Simulation summary

Crystal, Space group, System, Method, Formation energy [eV/atom]
KBaVO3, Cmce, -, PBE+U, -2.47
MgZn2O3, C2/m, C2/m order with 50% unlike pairs, GGA-PBEsol, -1.83